Calculated properties

When a substitutional Ni impurity at the Pt site (Ni_Pt) in RuPt in C2/m, No. 12 (1-in-18 replacement) is calculated with PBEsol, the electronic DOS in a window of about ±0.4 eV centered on the Fermi energy is 1.032 states/eV per atom.

When a neutral Nb vacancy (next to 4 C and 2 N) in ZrNbCN in Pmm2 (32-atom cell) is calculated with MS1, the electronic DOS in a window of about ±0.4 eV centered on the Fermi energy is 0.290 states/eV per atom.

We ran r2SCAN on Sc substituting for Ti in corundum-type Ti2O3 in R-3c (1 in 16) and found that its electronic DOS in a window of about ±0.4 eV centered on the Fermi energy is 0.437 states/eV per atom.

We ran r²SCAN+D3(BJ) on a neutral missing Se atom (v_Se) (site 5 of 8) in TaSnPt₂Se₈ in Pm, No. 6 (supercell of 24 atoms) and found that its electronic DOS in a window of about ±0.4 eV centered on the Fermi energy is 0.261 states/eV per atom.